tetragonal NaNiPS<sub>4</sub> (space group No. 140) was studied in DFT (r2SCAN), where its ΔE(VB1–VB2) equals 0.22 eV.
Within DFT (r2SCAN), orthorhombic La<sub>3</sub>Ge<sub>3</sub>Si<sub>2</sub> (space group No. 63) is found to have a Ge–Si nearest-neighbor distance of 2.51 Å, a La–Ge nearest-neighbor distance of 3.09 Å and a La–Si nearest-neighbor distance of 3.09 Å.